At the HSE06 level, $\mathrm{Fe_{Ti}}$ in anatase titanium dioxide in I4$_{1}$/amd (-1 charge state, electron spin 5/2, approximately tetragonal (D$_{2d}$) center) shows a total spin population on the Fe atoms of 4.28 electrons, a total spin population on the O atoms of 0.62 electrons and a total spin population on the Ti atoms of 0.10 electrons.